Computed values

We ran r2SCAN+rVV10 on wurtzite GaN alloyed with Be and Sn at 4.17% and 4.17% of the cation sites, respectively (fully relaxed Ga44Be2Sn2N48 supercell, one special quasi-random structure) (remark: not checked against measurements) and found that its ε11^S (static, ⊥ c) is 9.78 and its low-frequency dielectric constant for E ∥ c, clamped cell is 10.82.

We ran HSE06 hybrid DFT on wz-GaN with a cation-site Lu concentration of 41.7% (fully relaxed Ga28Lu20N48 supercell, one special quasi-random structure) (remark: not checked against measurements) and found that its ε11^S (static, ⊥ c) is 10.37 and its low-frequency dielectric constant for E ∥ c, clamped cell is 12.87.

We ran DFT-LDA on indium-doped wurtzite AlN (25% of cation sites) with dopants only in alternate basal planes (σ = 0, Al36In12N48 supercell) and found that its ε11^S (static, ⊥ c) is 9.13 and its low-frequency dielectric constant for E ∥ c, clamped cell is 10.10.

We ran DFT-LDA on wurtzite-structure GaN (film orientation (0001), biaxial strain ε = +3%) (remark: not checked against measurements) and found that its ε11^S (static, ⊥ c) is 10.75 and its low-frequency dielectric constant for E ∥ c, clamped cell is 11.11.

We ran DFT-LDA on wz-GaN with a cation-site Y concentration of 16.7% ((0001) growth plane, -3% biaxial strain, disorder represented by a single quasi-random Ga40Y8N48 supercell) (remark: not checked against measurements) and found that its ε11^S (static, ⊥ c) is 10.49 and its low-frequency dielectric constant for E ∥ c, clamped cell is 11.93.

When wurtzite ZnO alloyed with Li and B at 16.7% and 16.7% of the cation sites, respectively (fully relaxed Zn32Li8B8O48 supercell, one special quasi-random structure) is calculated with HSE06 hybrid DFT (remark: not checked against measurements), the ε11^S (static, ⊥ c) is 8.84 and the low-frequency dielectric constant for E ∥ c, clamped cell is 9.69.

We ran GGA-PBEsol on wurtzite GaN alloyed with Zn and Zr at 16.7% and 16.7% of the cation sites, respectively (fully relaxed Ga32Zn8Zr8N48 supercell, one special quasi-random structure) (remark: not checked against measurements) and found that its ε11^S (static, ⊥ c) is 12.00 and its low-frequency dielectric constant for E ∥ c, clamped cell is 16.06.

We ran GGA-PBEsol on wurtzite GaN alloyed with Be and Zr at 8.33% and 8.33% of the cation sites, respectively (fully relaxed Ga40Be4Zr4N48 supercell, one special quasi-random structure) (remark: not checked against measurements) and found that its ε11^S (static, ⊥ c) is 11.03 and its low-frequency dielectric constant for E ∥ c, clamped cell is 13.14.

We ran DFT-LDA on wz-Al0.75Sc0.25N with a cation-site Y concentration of 16.7% ((0001) growth plane, +1% biaxial strain, disorder represented by a single quasi-random Al28Sc12Y8N48 supercell) (remark: not checked against measurements) and found that its ε11^S (static, ⊥ c) is 10.82 and its low-frequency dielectric constant for E ∥ c, clamped cell is 16.20.

When wz-GaN with a cation-site Er concentration of 16.7% (fully relaxed Ga40Er8N48 supercell, one special quasi-random structure) is calculated with GGA-PBEsol (remark: not checked against measurements), the ε11^S (static, ⊥ c) is 10.91 and the low-frequency dielectric constant for E ∥ c, clamped cell is 12.80.

When wurtzite Ga0.75Sc0.25N with Y on 8.33% of the cation sites (stress-free, one quasi-random Ga32Sc12Y4N48 cell) is calculated with HSE06 hybrid DFT (remark: not checked against measurements), the ε11^S (static, ⊥ c) is 10.53 and the low-frequency dielectric constant for E ∥ c, clamped cell is 13.51.

We ran HSE06 hybrid DFT on wurtzite ZnO with Mg on 25% of the cation sites, with the dopants filling whole columns along c (stress-free, Zn36Mg12O48 cell) (remark: not checked against measurements) and found that its ε11^S (static, ⊥ c) is 7.30 and its low-frequency dielectric constant for E ∥ c, clamped cell is 8.25.

We ran r2SCAN+rVV10 on hexagonal wurtzite AlN with a cation-site Ti fraction of 8.33% and an anion-site C fraction of 8.33% (fully relaxed Al44Ti4C4N44 supercell, one special quasi-random structure) and found that its ε11^S (static, ⊥ c) is 8.62 and its low-frequency dielectric constant for E ∥ c, clamped cell is 10.86.

When wurtzite GaN with Er on 50% of the cation sites (stress-free, one quasi-random Ga24Er24N48 cell) is calculated with r2SCAN meta-GGA (remark: not checked against measurements), the ε11^S (static, ⊥ c) is 11.81 and the low-frequency dielectric constant for E ∥ c, clamped cell is 15.64.

We ran r2SCAN+rVV10 on wurtzite AlN alloyed with Sr and Sn at 4.17% and 4.17% of the cation sites, respectively (fully relaxed Al44Sr2Sn2N48 supercell, one special quasi-random structure) and found that its ε11^S (static, ⊥ c) is 8.30 and its low-frequency dielectric constant for E ∥ c, clamped cell is 10.52.

We ran HSE06 hybrid DFT on Sc-doped wurtzite GaN with Sc on 41.7% of cation sites, filling adjacent (0001) planes one after another (σ = 0, Ga28Sc20N48 supercell) (remark: not checked against measurements) and found that its ε11^S (static, ⊥ c) is 10.76 and its low-frequency dielectric constant for E ∥ c, clamped cell is 11.74.

When wurtzite Al0.75Sc0.25N with hafnium substituted on 6.25% of cation sites and a compensating cation-vacancy concentration of 2.08% of cation sites ((0001) growth plane, -2% biaxial strain, disorder represented by a single quasi-random Al32Sc12Hf3N48 supercell) is calculated with GGA-PBEsol (remark: not checked against measurements), the ε11^S (static, ⊥ c) is 9.86 and the low-frequency dielectric constant for E ∥ c, clamped cell is 14.61.

We ran r2SCAN+rVV10 on wz-GaN with a cation-site B concentration of 16.7% ((0001) growth plane, +2% biaxial strain, disorder represented by a single quasi-random Ga40B8N48 supercell) (remark: not checked against measurements) and found that its ε11^S (static, ⊥ c) is 10.75 and its low-frequency dielectric constant for E ∥ c, clamped cell is 11.06.

We ran HSE06 hybrid DFT on wurtzite AlN alloyed with Zn and Ge at 8.33% and 8.33% of the cation sites, respectively (fully relaxed Al40Zn4Ge4N48 supercell, one special quasi-random structure) and found that its ε11^S (static, ⊥ c) is 8.13 and its low-frequency dielectric constant for E ∥ c, clamped cell is 9.55.

We ran r2SCAN meta-GGA on wurtzite GaN alloyed with Be and Si at 8.33% and 8.33% of the cation sites, respectively (fully relaxed Ga40Be4Si4N48 supercell, one special quasi-random structure) (remark: not checked against measurements) and found that its ε11^S (static, ⊥ c) is 9.75 and its low-frequency dielectric constant for E ∥ c, clamped cell is 11.01.

When wz-GaN with a cation-site In concentration of 4.17% (fully relaxed Ga46In2N48 supercell, one special quasi-random structure) is calculated with GGA-PBEsol (remark: not checked against measurements), the ε11^S (static, ⊥ c) is 10.27 and the low-frequency dielectric constant for E ∥ c, clamped cell is 11.37.

When wurtzite GaN with Lu on 16.7% of the cation sites ((0001) film at +3% biaxial strain, one quasi-random Ga40Lu8N48 cell) is calculated with r2SCAN meta-GGA (remark: not checked against measurements), the ε11^S (static, ⊥ c) is 11.11 and the low-frequency dielectric constant for E ∥ c, clamped cell is 12.95.

When hexagonal wurtzite GaN with a cation-site Zn fraction of 2.08% and an anion-site O fraction of 2.08% (fully relaxed Ga47ZnN47O supercell, one special quasi-random structure) is calculated with r2SCAN meta-GGA (remark: not checked against measurements), the ε11^S (static, ⊥ c) is 9.65 and the low-frequency dielectric constant for E ∥ c, clamped cell is 10.67.

We ran r2SCAN+rVV10 on wz-AlN with a cation-site Gd concentration of 8.33% (fully relaxed Al44Gd4N48 supercell, one special quasi-random structure) and found that its ε11^S (static, ⊥ c) is 8.57 and its low-frequency dielectric constant for E ∥ c, clamped cell is 10.30.